First-principles data

According to r2SCAN+rVV10, an isolated W adatom on W(110) with in-surface Mo at a concentration of 1/4 ML (remark: the added element's arrangement is assumed) has a nearest W neighbor distance at the minimum-energy binding site of 2.45 Å, a perpendicular height over the clean surface's highest atom, in the most favorable site of 1.81 Å, a Bader charge at the lowest-energy site of -0.22 e and an unsigned Hirshfeld spin moment of the adatom in its ground-state adsorption site of 0.00 Bohr magnetons.

According to rev-vdW-DF2, the reaction HCOOH* → COOH* + H* on Ru(0001) precovered with 0.6 p-cymene per nm² (1.59 nm² cell, cymene: p-cymene) (remark: this method missed its lab check on clean surfaces' barriers) has a forward barrier Ea,fwd, referenced to the adsorbed reactant of 0.26 eV and a reverse barrier referenced to the products adsorbed separately of 1.11 eV.

At the DD-RSH-CAM level, a nitrogen atom occupying an oxygen lattice site in zircon (ZrSiO4) shows a d_min(N–Si), q = -1 of 1.66 Å and an off-centre displacement of the N atom at charge -1 of 0.06 Å.

At the PBEsol ΔSCF on HSE06 geometries level, an O atom (bonded to 3 Si at 1.70 to 1.81 Å; 3.6 Å from the defect's centre; 3.6 Å into the amorphous SiO2 from the interface) at an O vacancy (charge +2; 2.9 Å into the amorphous SiO2 from the interface) in a stack of amorphous Al2O3 on amorphous SiO2 (remark: atoms' shifts narrowly missed their lab check; one small model of the interface; includes this model's interface dipole) shows a core-level shift (CLS) of O 1s from its mean binding energy inside the pristine (defect-free) amorphous Al2O3 of 3.79 eV, an initial-state contribution to the O 1s core-level shift relative to the mean line position inside defect-free amorphous Al2O3 of 3.46 eV and a core-hole relaxation contribution to the O 1s chemical shift vs. the defect-free a-Al2O3 interior average of 0.33 eV.

According to r2SCAN + one-dimensional multiphonon theory with HSE06 coupling, a lithium atom occupying an aluminum lattice site in AlN (net spin moment: 3 μB for charge +1, 2 μB for charge 0, metastable defect configuration for charge 0) (remark: the spin is unsure; the carrier changes its orbital on the way; such values missed their lab check badly, and real capture can be far faster) has a hole capture cross-section σp at 300 K via direct multiphonon emission, defect charge q = 0 before capture of 6.4e-16 cm².

According to harmonic transition-state theory on rev-vdW-DF2, cleavage of chlorine from surface-bound AlCl3, with AlCl2 and Cl both staying adsorbed, on NiAl(100) terminated by aluminum (remark: this method missed its lab check on barriers) has a log10 of the forward rate constant in s⁻¹ at 200 °C of 10.3, a log10 of the forward rate constant in s⁻¹ at 300 °C of 10.8, a log10 of the forward rate constant in s⁻¹ at 400 °C of 11.1, a common logarithm of the rate constant of the back reaction in s⁻¹ per site, at 300 °C and unit coverages of 10.3 and a log10 of the probability of reaction per surface impingement from the gas at 300 °C of 0.0.

At the PBEsol on r2SCAN+rVV10 geometries level, a free-standing (010) film of 6 cation layers cut from antipolar orthorhombic (Pbca) HfO2 (indexed on a 10.0 × 5.2 × 5.0 Å cell, with 5 H2O taken up on each face per 50 Å² cell) (remark: the same calculation in r2SCAN+rVV10 missed its lab check; the bare film is only metastable) shows an integral adsorption energy per H2O, starting from the uncovered film (negative for exothermic uptake) of -1.340 eV.

At the r2SCAN ΔSCF level, an O atom (neighbours In at 2.11 Å (which has 5 O), In at 2.16 Å (6 O), In at 2.31 Å (6 O), In at 2.36 Å (6 O)) in amorphous In-Zn oxide (In:Zn = 5:1) (defect-free, quenched sample 3) (remark: not checked against measurements; a learned potential made the glass) shows an O 1s chemical shift in binding energy, referenced to the average of all O sites in the defect-free film of -0.09 eV.

At the RPBE//r2SCAN+rVV10 level, the reaction SiH3Cl(g) → SiH3* + Cl* (dissociative adsorption) at the two atoms of one dimer (bare Ge and bare Ge) on otherwise Cl-passivated Ge(001)-2×1 surface (2.56 nm² supercell) (remark: r2SCAN+rVV10 missed its lab check on barriers) shows an energy barrier measured from the adsorbed state of 0.74 eV, a transition state energy with respect to the isolated reactants of 0.68 eV and a reverse barrier of 1.26 eV.

At the r2SCAN+rVV10 level, an N atom (in C5H16NSi, which has no bond to the surface; bonded to H, 2 C and Si; donating an H bond to S) of reacted SiMe3(NMe2) (turned into C5H16NSi (with H from the slab, with no bond to the surface)) on zinc-blende ZnS(110) with a monolayer of H2S (one per top-layer Zn) that is one-third dissociated to SH and H (coverage = 0.82/nm2) (remark: the surface is metastable, as it has a lower form; other products may be lower) shows a N–H bond length of 1.08 Å, a N–C bond length of 1.49 Å, a N–Si bond length of 1.85 Å, a H-bond distance between its own H and the accepting S atom of 2.01 Å and a perpendicular height above the outermost heavy atom of the adsorbate-free substrate of 2.3 Å.

At the r2SCAN with HSE06 band edges level, zinc at an interstitial site in luzonite Ga0.75Al0.25As (space group P-43m) (ordered alloy, under the most favorable growth conditions for the defect, Δμ_Zn = 0 eV relative to the elemental phase) (remark: a lower state may be missing; the guest may have taken a host atom's site; not checked against measurements) shows a formation energy at the VBM for charge state 0 of 2.32 eV and a ΔHf (EF = E_VBM + Eg/2) of 2.32 eV.

At the RPBE level, interfacial diffusion of Mo at the Ru(0001)/TiN(111) coincidence interface with Ti-terminated TiN (16:13 lattice match, 13.9° rotation, strains of 0.3% and 0.3% in TiN) (remark: the same calculation in r2SCAN missed its lab check; an idealized interface) shows an excess energy of Mo on a substitutional site over the most favorable Mo configuration there of 0.00 eV and an energy of the Mo_Ru–v_Ru pair above the most favourable Mo configuration there of 1.58 eV.